Simulation summary

Crystal; Case; Theory; Ge-N Wiberg bond order (bond to the leaving group); Intrinsic atomic orbital charge on the central Ge [e]; Intrinsic atomic orbital charge on the leaving N [e]
third transition state in the aqueous cleavage of the Ge-N bond of GeF3-NHGe(OH)3 (a cluster model of the oxidised surface of a nitride of Ge) by F⁻; "3 further explicit waters, etchant at 1 mol/L, associative path; at this point: 3 H transfers"; ωB97M-V/SMD//B3LYP-D4; 0.61; 1.78; -1.05